{"formula": "Ba3Sr9Al4O16F4", "sg": "P422, no. 89", "xc": "r²SCAN", "energy separation ΔE to the next valence band [eV]": 0.00}
{"formula": "CuAuGa2O4", "sg": "P-6m2, no. 187", "xc": "r²SCAN", "energy separation ΔE to the next valence band [eV]": 0.20}
{"formula": "Tl2AcBiS4", "sg": "P2/m", "xc": "r2SCAN+rVV10", "energy separation ΔE to the next valence band [eV]": 0.98}
{"formula": "orthorhombic perovskite PrRhO3", "xc": "r²SCAN", "energy separation ΔE to the next valence band [eV]": 0.17}
{"formula": "In2WO6", "sg": "P42/mnm, no. 136", "xc": "r²SCAN", "energy separation ΔE to the next valence band [eV]": 0.20}
{"formula": "Na6ZnSi2", "sg": "C2/m, no. 12", "xc": "r²SCAN", "energy separation ΔE to the next valence band [eV]": 0.29}
{"formula": "Fr3LaF6", "sg": "C2/m, no. 12", "xc": "r²SCAN", "energy separation ΔE to the next valence band [eV]": 0.00}
{"formula": "LiCu3S2", "sg": "Ibam, no. 72", "xc": "r²SCAN", "energy separation ΔE to the next valence band [eV]": 0.06}
{"formula": "Tl3PaTe4", "sg": "Cmmm, no. 65", "xc": "r2SCAN+rVV10", "energy separation ΔE to the next valence band [eV]": 0.72}
{"formula": "K2NaIBr6", "sg": "P-1, no. 2", "xc": "r2SCAN+rVV10", "energy separation ΔE to the next valence band [eV]": 0.15}
{"formula": "Na5CaBr7", "sg": "Cmcm, no. 63", "xc": "r2SCAN+rVV10", "energy separation ΔE to the next valence band [eV]": 0.00}
{"formula": "C12H10Cl2HgN2O4", "sg": "P-1, no. 2", "xc": "r2SCAN+rVV10", "energy separation ΔE to the next valence band [eV]": 0.05}